DFT results

## LaMgO6RuSr in P2_1
DFT (r2SCAN) results
B_0: 148 GPa

## SeSn3 in Pmm2
RPBE results
remark: on (010)
electrochemical double layer capacitance per unit area at the RPBE level: 15.2 μF/cm²
PZC (RPBE): -0.75 V

## BaLaGaO4 in P212121, (101) surface
DFT (r2SCAN) results
specific surface energy: 1.1 J/m^2

## NiPrSi2 (101) in Cmcm, spin polarisation off
DFT (r2SCAN) results
specific surface energy: 1.5 J/m^2

## AgLiO (110) in I4/mmm
DFT (r2SCAN) results
specific surface energy: 0.4 J/m^2

## AgBa8N8O16Ta7 in P4mm
DFT (r2SCAN) results
maximum local magnetic moment: 1.48 μB
magnetization: 0.08 T

## CaAg7Cd4Ge4S16 in P1
DFT (r2SCAN) results
E_form: -0.5 eV atom⁻¹

## Mg3Te4Zn in P-43m, Cu in an interstitial position
r2SCAN+rVV10 results
volume occupied by a single inserted Cu atom: 5.8 Å³
net cell magnetic moment change ΔM for one added Cu atom: 0.00 μB

## La2MoO5 in P4/m
r2SCAN+U results
G: 50 GPa
tensile modulus: 132 GPa

## BaO3Zn2 in Cmc2_1
derived from HSE06, and from the study of self-trapping (r2SCAN, with the carrier's self-interaction removed), with any spin-orbit correction results
theoretical bandgap with any SOC correction, minus the depth of the hole polaron level: 2.68 eV

## LiPd (11-20) in P-6m2
DFT (r2SCAN) results
workfunction: 3.5 eV

## La4SSe7 in P1
hybrid DFT (HSE06) results
theoretical energy gap: 0.6 eV

## Mn3CoSi4 in R3
DFT (r2SCAN) results
total magnetic moment per atom: 0.8 μ_B/atom

## Cl6SrTl4 in R-3c
r2SCAN+rVV10 results
B_0: 21 GPa

## Li5P3Ti in P2_1/c
hybrid DFT (HSE06) results
theoretical minimum direct band gap: 1.83 eV
density: 1.93 g/cm3
formation energy with respect to competing phases: 8 meV atom⁻¹

## Ge7Os3 in Im-3m
DFT (r2SCAN) results
B_0: 162 GPa

## TiV in P2_1/m
r2SCAN+rVV10 results
B_0: 113 GPa

## GeO8TiZr2 in P2
hybrid DFT (HSE06) results
theoretical energy gap: 4.2 eV

## SeTe2 in P6_3mc
hybrid DFT (HSE06) results
theoretical minimum direct band gap: 0.88 eV

## TiGeSi in Fdd2
DFT (r2SCAN) results
volume per atom: 15 Å3/atom

## O5TaW in C2/c
r2SCAN+U results
E_form: -2.6 eV atom⁻¹

## Na2O5Os in Cc
DFT (r2SCAN) results
volume per atom: 14 Å3/atom

## Al15Cu16GaS8Se24 in P1
B3LYP results
total magnetic moment per atom: 0.0 μ_B/atom

## Fe13Ir3 in P4/mmm
DFT (r2SCAN) results
maximum local magnetic moment: 2.99 μB
magnetization: 2.27 T
absolute value of the spin polarization at E_F: 19 %
energy by which FM order is favored over the best competing order: 111 meV per magnetic atom

## TiSCl in Pmmn
r2SCAN+rVV10 results
E_form: -1.8 eV atom⁻¹

## Ba15SrSn8Te24 in P1
HSEsol results
theoretical energy gap: 2.1 eV

## 2H delafossite AlAuO2
r2SCAN+U+rVV10 results
B_0: 201 GPa

## C4HfTi3 in Pm-3m
DFT (PBEsol) results
E_form: -0.9 eV atom⁻¹

## Ho5Tl3 in P63/mcm
DFT (r2SCAN) results
remark: 4f moments left out
total magnetic moment per atom: 0.0 μ_B/atom

## CaClGaO2 in C2/m
r2SCAN+rVV10 results
E_form: -2.6 eV atom⁻¹

## Na2CoGeO4 in Pc, neutral O vacancy, O-rich
r2SCAN+U results
defect formation energy: 4.2 eV

## Cd2O5Te in C2/c
DFT (r2SCAN) results
volume per atom: 13 Å3/atom